First-principles data

We ran PBEsol with the coupling to phonons on HfTaMo [Imma] and found that its electronic specific heat coefficient γ is 10.27 mJ/(mol K²). When Th₂As₂O [P2₁/c] is calculated with r²SCAN, the magnetic moment is 0.00 μB per atom.